Simulation summary

Ga2ZnGeN4 in I-42m, tetragonal
functional: DFT-r2SCAN
ε_elec from r2SCAN: 5.56

ZnPbO2 in Pnma, orthorhombic
functional: DFT-HSE06
theoretical E_g (direct): 2.96 eV
crystal density: 7.45 g/cm3
energy relative to competing phases: 102 meV atom⁻¹

HgPt2 in P-3m1, trigonal, (10-10)-oriented surface
functional: r2SCAN+rVV10
E_vac − E_F: 5.0 eV

WTcSiP in Pmm2
functional: DFT-r2SCAN
volume: 14 Å³ per atom

SnIn22ZnO32 in R3m, rhombohedral
functional: r2SCAN+rVV10
crystal density: 6.84 g/cm3
energy relative to competing phases: 115 meV atom⁻¹
cohesive energy: 4.47 eV/atom
density of states at the Fermi energy: 0.12 per eV per atom

IrLi2As in F-43m, cubic, (110)-oriented surface
functional: DFT-r2SCAN
E_vac − E_F: 2.6 eV

AlIr2ReY4CaH24 in P3m1, trigonal
functional: DFT-r2SCAN
formation energy from the elements: -0.5 eV/atom

MgCa4Sr5Te10 in R-3m, rhombohedral, gap: HSE06
functional: r2SCAN with the gap of HSE06, with independent particles
layer thickness d (OD = 3, λ = 193 nm): 52 nm
thin-film refractive index (n) at λ = 193 nm: 2.02
extinction coefficient k of the film at 193 nm: 2.04

gamma-magnesium orthogermanate, temperature: 300
functional: DFT-HSE06
BTE-predicted c-direction phonon thermal conductivity κ_ph at room temperature in HSE06: 31.35 W/m-K

SrBaGe in Pnma, orthorhombic, temperature: 300
functional: DFT-r2SCAN
lattice thermal conductivity along the most conductive direction at room temperature (BTE, r2SCAN): 1.07 W/m-K
average lattice thermal conductivity κ_L at room temperature without isotope scattering (Boltzmann transport equation, r2SCAN): 0.99 W/m-K
4-phonon to total scattering rate ratio for heat-carrying modes (phonon BTE, r2SCAN, 300 K): 12.4 %
phonon MFP at 50% of cumulative κ_L at room temperature from the Boltzmann transport equation with r2SCAN: 9.3 nm
κ_lat along the a axis at room temperature from the phonon Boltzmann equation in r2SCAN: 0.84 W/m-K
κ_lat,b (300 K, BTE, r2SCAN): 1.07 W/m-K

Nb2ZrC3 in I4/mmm, tetragonal
functional: DFT-r2SCAN
crystal density: 7.34 g/cm3
energy relative to competing phases: 34 meV atom⁻¹
cohesive energy: 7.65 eV/atom
density of states at the Fermi energy: 0.32 per eV per atom

SnIn8Tl4Si2Te19 in C2, monoclinic
functional: r2SCAN+rVV10
volume: 35 Å³ per atom